Simulation summary

- tetragonal K<sub>3</sub>VO<sub>8</sub> (#121), tungsten atom occupying a vanadium lattice site, 1 in 4: r2SCAN+rVV10 total magnetic moment per cell 1 μ_B, highest spin moment of any atom 0.480 μ_B
- rhombohedral SrCaNF (#160): GGA-PBEsol elastic stiffness coefficient c<sub>33</sub> 101.0 GPa, elastic stiffness coefficient c<sub>44</sub> 28.01 GPa, Poisson's ratio (Hill) 0.263, polycrystalline longitudinal sound velocity 5.341 km/s, polycrystalline transverse sound velocity 3.028 km/s, elastic Debye temperature θ<sub>D</sub> 391.9 K
- (11-20) trigonal MgY<sub>2</sub>S<sub>3</sub> surface (#164), 7.6 Å film: MS0 E<sub>vac</sub> − E<sub>F</sub> 2.4 eV
- tetragonal TaVFe (#125): MACE-MPA-0 (machine-learned potential) volume per atom 14 A^3/atom